gas-phase reaction cyclo[C(CH3)CH2CH2CH2CH] → cyclo[C(CH3)CHCH2CHCH] + H2 / r2SCAN-D4//PBE0-D3(BJ) (remark: the same calculation in ωB97M-V missed its lab check on main-group barriers) / activation enthalpy at 298 K (one step): 220.2 kJ/mol
gas-phase reaction NbF5 + H2O → NbF4(OH) + HF / ωB97M(2)//PBE0-D3(BJ) (remark: not checked against measurements; the saddle lies below the separated products; the barrier from the reactants' complex may be much higher) / activation enthalpy at 298 K (one step, from separated reactants): 9.8 kJ/mol
reaction of InCl3 with HI to form InCl2I and HCl in the gas phase / PBE0-D3(BJ)//ωB97X-D3(BJ) (remark: the same calculation in ωB97M-V missed its lab check on activation energies) / activation enthalpy at 298 K (from separated reactants, singlet path): -30.0 kJ/mol
gas-phase reaction Sn(OEt)4 + H2S → Sn(OEt)3(SH) + EtOH / CCSD(T)//PBE0-D3(BJ) (remark: not checked against measurements; the barrier from the reactants' complex may be much higher) / activation enthalpy at 298 K (one step, from separated reactants): 6.1 kJ/mol
gas-phase reaction Si(NEt2)(OMe)3 → SiH(OMe)3 + EtN=CHMe / ωB97M-V//PBE0-D3(BJ) (remark: not checked against measurements) / activation enthalpy at 298 K (one step): 300.9 kJ/mol / Gibbs energy of activation at 298 K and 1 bar (one step): 308 kJ/mol / Gibbs energy of activation at 500 K and 1 bar (one step): 310 kJ/mol / Gibbs energy of activation at 700 K and 1 bar (one step): 312 kJ/mol
the gas-phase reaction Zn(OiPr)2 → Zn(OH)(OiPr) + propene / ωB97M(2)//PBE0-D3(BJ) (remark: not checked against measurements) / activation enthalpy at 298 K (one step): 252.5 kJ/mol
bimolecular gas-phase exchange RhH(CO)4 + SiH2Cl2 → RhCl(CO)4 + SiH3Cl / r2SCAN-D4//ωB97X-D3(BJ) (remark: not checked against measurements; part of the path wasn't followed, so the barrier may be higher) / activation enthalpy at 298 K (from separated reactants, singlet path): 158.3 kJ/mol
gas-phase protolysis Ru(dmpd)2 + HCOOH → Ru(HCOO)(dmpd) + Hdmpd, Hdmpd: 2,4-dimethyl-1,3-pentadiene, dmpd: 2,4-dimethylpentadienyl / PW6B95-D3(BJ)//ωB97X-D3(BJ) (remark: the same calculation in ωB97M-V missed its lab check on activation energies; the saddle lies below the separated products; part of the path wasn't followed, so the barrier may be higher) / activation enthalpy at 298 K (from separated reactants, singlet path): 39.9 kJ/mol
TiF4 + SiH4 → Ti(SiH3)F3 + HF (silylation, gas phase) / CCSD(T)//ωB97X-D3(BJ) (remark: not checked against measurements; its basis overbinds saddles with such heavy atoms, so the barrier is probably too low) / activation enthalpy at 298 K (from separated reactants, singlet path): 209.2 kJ/mol
gas-phase reaction WO2Cl2 + H2O → WO2Cl(OH) + HCl / PBE0-D3(BJ) (remark: not checked against measurements; the barrier from the reactants' complex may be much higher) / activation enthalpy at 298 K (one step, from separated reactants): 37.1 kJ/mol / activation entropy at 298 K and 1 bar (one step, from separated reactants): -142 J/(mol K)
gas-phase reaction TiCpH(NMe2)2 → TiCp(NMe2) + HNMe2 / ωB97M-V//PBE0-D3(BJ) (remark: not checked against measurements; the saddle lies below the separated products; the program warned about an electronic state; the products need a change of spin) / activation enthalpy at 298 K (one step): 162.2 kJ/mol / Gibbs energy of activation at 298 K and 1 bar (one step): 158 kJ/mol / Gibbs energy of activation at 500 K and 1 bar (one step): 158 kJ/mol / Gibbs energy of activation at 700 K and 1 bar (one step): 159 kJ/mol
the gas-phase reaction Sn(NEt2)2 → Sn(NHEt)(NEt2) + C2H4 / PBE0-D3(BJ) (remark: not checked against measurements) / activation enthalpy at 298 K (one step): 245.4 kJ/mol / activation entropy at 298 K and 1 bar (one step): -2 J/(mol K)
gas-phase reaction SiHMe(OEt)2 → SiHMe(OH)(OEt) + C2H4 / CCSD(T)//PBE0-D3(BJ) (remark: not checked against measurements) / activation enthalpy at 298 K (one step): 266.1 kJ/mol
Al(CH3)3 + SiH2Cl2 → Al(SiHCl2)(CH3)2 + CH4 (silylation, gas phase) / CCSD(T)//ωB97X-D3(BJ) (remark: not checked against measurements) / activation enthalpy at 298 K (from separated reactants, singlet path): 131.4 kJ/mol
the gas-phase reaction (CH3)3CNH2 → CH3C(CH2)CH3 + NH3 / ωB97M-V//PBE0-D3(BJ) (remark: this method missed its lab check on main-group barriers) / activation enthalpy at 298 K (one step): 286.3 kJ/mol
gas-phase reaction SiMe3(NHSiMe3) + NH3 → SiMe2(NH2)(NHSiMe3) + CH4 / ωB97M-V//PBE0-D3(BJ) in PySCF (remark: not checked against measurements; the barrier from the reactants' complex may be much higher) / activation enthalpy at 298 K (one step, from separated reactants): 201.7 kJ/mol
gas-phase reaction Si(NMe2)3(NEt2) → SiH(NMe2)3 + EtN=CHMe / PBE0-D3(BJ) (remark: not checked against measurements) / activation enthalpy at 298 K (one step): 299.4 kJ/mol / activation entropy at 298 K and 1 bar (one step): -16 J/(mol K)
the gas-phase ligand exchange Mo((CH3)3CN)2(N(CH3)2)2 + Si2H6 → MoH((CH3)3CN)2(N(CH3)2) + CH3N(CH3)SiH2SiH3 / PW6B95-D3(BJ)//ωB97X-D3(BJ) (remark: not checked against measurements) / activation enthalpy at 298 K (from separated reactants, singlet path): 30.4 kJ/mol
gas-phase reaction PH2Me → PH + CH4 / r2SCAN-D4//PBE0-D3(BJ) (remark: not checked against measurements; the program warned about an electronic state; the products need a change of spin) / activation enthalpy at 298 K (one step): 258.5 kJ/mol
homogeneous gas reaction SiCl(CH3)3 + SiH2 → CH3SiH2SiCl(CH3)CH3 (bond insertion) / ωB97M-V//ωB97X-D3(BJ) (remark: this method missed its lab check on activation energies) / activation enthalpy at 298 K (from separated reactants, singlet path): 34.8 kJ/mol
gas-phase reaction SbH2(NHMe) → SbH + MeNH2 / ωB97M(2)//PBE0-D3(BJ) (remark: not checked against measurements; the products need a change of spin) / activation enthalpy at 298 K (one step): 180.8 kJ/mol
gas-phase reaction BH2I → BI + H2 / r2SCAN+rVV10//PBE0-D3(BJ) (remark: the same calculation in ωB97M-V missed its lab check on main-group barriers) / activation enthalpy at 298 K (one step): 345.0 kJ/mol
gas-phase reaction SiMe(NMe2)3 + H2O → Si(NMe2)3(OH) + CH4 / CCSD(T)//PBE0-D3(BJ) (remark: not checked against measurements; the barrier from the reactants' complex may be much higher) / activation enthalpy at 298 K (one step, from separated reactants): 202.7 kJ/mol
bimolecular gas-phase exchange ScBr3 + SiH2Cl2 → ScBr2Cl + SiH2BrCl / PW6B95-D3(BJ)//ωB97X-D3(BJ) (remark: not checked against measurements) / activation enthalpy at 298 K (from separated reactants, singlet path): 6.4 kJ/mol